Computed values

Ag self-diffusion along the Σ11 (113)[1-10] symmetric tilt grain boundary in fcc Ag
functional: r2SCAN
remark: this method missed its lab check
formation energy of an Ag vacancy, E_f^vac: 0.77 eV
E_f(Ag_i): 1.76 eV